Computed values

Task: estimate the rev-vdW-DF2 result for the transition state for diffusion of S into the Ru(10-10) surface (1.4 S atoms/nm², between its most stable site on the surface and that 2.15 to 4.3 Å deep) (remark: the saddle leads to a state with a displaced host atom).
Answer: Δr_max (host atoms) 0.96 Å and elastic strain energy stored in the host lattice 4.14 eV

Task: estimate the rev-vdW-DF2 result for Si-terminated PtSi(011) with F at the transition state for inward diffusion (axes b < a < c, the most weakly bound atom of an adsorbed layer of 5.1 F atoms/nm² (4 per cell), with the others left on the surface, between its most stable site up to 2.37 Å deep and that 2.37 to 4.73 Å deep).
Answer: magnitude of the largest host-atom displacement from all F in the simulation cell 0.84 Å and lattice distortion energy of the host per cell, induced by all F atoms together 2.97 eV